formula, symmetry, system, functional, result
alpha-O₄Sr₂V, -, "K_Sr, 1 in 10", r²SCAN+rVV10, electronic density of states near the Fermi level (within about 0.4 eV) 0.251 states/eV per atom; spin polarisation of the electronic states near the Fermi level 88.33 %; net spin magnetization integrated over the cell 3.951 μB; maximum site-projected spin moment 0.720 μB
SrAu₄In intermetallic, #216, "K_Sr, 25% K", DFT (LDA), electronic density of states near the Fermi level (within about 0.4 eV) 0.496 states/eV per atom